r²SCAN+D3(BJ) gives WSe2 (P6_3mc, no. 186) a relative energy vs. the 2H polytype of 5.07 meV atom⁻¹.